When the second configuration of the Σ9(114) grain boundary in copper is calculated with PET-MAD (a learned potential, grain ang: 20, relaxed ang: 15), the excess volume is 0.255 Å.
We ran the mean of r²SCAN and BEEF-vdW on O/Zr(0001) (10 L O2 at 450 K) and found that its adsorption energy of the last O atoms is -5.84 eV and its mean O adsorption energy is -5.95 eV.
When the Si⁰–Si³⁺–CH2 migration path of As, with the CH2 group occupying the O site, for entry 19 (2.37 Å Si–Si bond, 139° Si–O–Si angle) in model A of the Si(110)–SiO2 interface with +4.4% applied strain is calculated with PET-MAD (a learned potential), the energy change in the hop is 1.88 eV and the migration barrier is 2.05 eV.
We ran PET-MAD (a learned potential) on oxygen chemisorbed on a one-atom-thick molybdenum overlayer on the (110) face of tungsten at -4.5 percent strain and found that its O adsorption energy at 1/4 ML is -4.82 eV, its O adsorption energy from 1/4 to 1/2 ML is -4.58 eV, its O adsorption energy from 1/2 to 1 ML is -3.96 eV and its upright O vibration at 1/4 ML is 513 cm⁻¹.
We ran r2SCAN on Ir Σ9(221) GB + V_Ir (loose site) and found that its segregation energy per defect is -1.23 eV, its boundary energy is 1.46 J/m², its excess volume is 0.412 Å and its specific resistance is 0.6888 fΩ m².
We ran the mean of r²SCAN and BEEF-vdW on atomic oxygen on the Be(0001) surface (remark: the structure didn't stay intact) and found that its O adsorption energy at 1/4 ML is -3.93 eV, its O adsorption energy from 1/4 to 1/2 ML is -3.74 eV, its O adsorption energy from 1/2 to 1 ML is -1.54 eV, its change in work function at 1/4 ML is 0.25 eV, its upright O vibration at 1/4 ML is 485 cm⁻¹ and its energy of swapping the top two layers under oxygen is 0.00 eV/atom.
When a Σ13(510) grain boundary in Cu (second structure) with substitutional C at the tight site is calculated with LDA (SIESTA, on a learned potential's structure, single-ζ), the specific resistance is 0.4002 fΩ m².
When N hop along O-Si(IV)-S (S on the O site, SiO2/Si(111) interface, model A, around site 10, θ(Si-O-Si) = 133° and 122°) is calculated with HSE06 (remark: the structure didn't stay intact), the energy change in the hop is -1.89 eV and the migration barrier is 0.983 eV.
When the Se-for-Si substitution in layer 2 of a-Ti0.50Si0.50/Si interface sample 23 (site 4, NN: 2 Ti + 3 Si) is calculated with r²SCAN (VASP, relaxed), the segregation energy from the bulk is -1.85 eV, the shift of the electron barrier is -0.269 eV and the volume added by the dopant is 8.26 Å³.
We ran r²SCAN (our DFT code, unrelaxed) on the S-for-Si substitution in layer 1 of a-Ti0.33Si0.67/Si interface sample 1 (site 1, NN: 2 Ti + 3 Si) and found that its segregation energy from the bulk is -1.08 eV and its shift of the electron barrier is -0.254 eV.
We ran HSE06 with spin–orbit coupling on P for Si in plane 4 (site 1, with 4 Si as neighbours) at a contact of amorphous Ti0.33Si0.67 on Si, sample 1 and found that its segregation energy from the bulk is -0.68 eV and its shift of the electron barrier is -0.868 eV.
We ran r2SCAN on a Σ = 3 (112) boundary in tungsten with P_W at the site of large free volume and found that its segregation energy per defect is -1.04 eV, its boundary energy is -0.519 J/m², its excess volume is 1.02 Å and its specific resistance is 1.651 fΩ m².
We ran PET-OMATPES (a learned potential) on a Σ5 twist (100) grain boundary in Co, second form, with B in hole 1 and S in hole 2 and found that its segregation energy per defect is -2.48 eV, its boundary energy is -0.954 J/m² and its excess volume is 0.646 Å.
When a Ru (10-13) GB whose interstitial sites 1 and 2 are occupied by C and O solutes respectively is calculated with PET-MAD (a learned potential), the segregation energy per defect is -0.7 eV, the boundary energy is -0.384 J/m² and the excess volume is 0.659 Å.
When the Sb-for-Si substitution in layer 1 of a-Ti0.33Si0.67/Si interface sample 2 (site 3, NN: 2 Ti + 4 Si) is calculated with PET-MAD (a learned potential, unrelaxed), the segregation energy from the bulk is -0.171 eV.
When fluorine (q = -1) diffusing along Si³⁺–O–Si⁴⁺ bridge 22 (bond angle 141°) in SiO2/Si(111) interface model A at a strain of -2.4% is calculated with r²SCAN (VASP, on a learned potential's structure), the formation energy relative to the atom in crystalline Si and a host with the same charge is -3.04 eV and the energy change in the hop is 1.71 eV.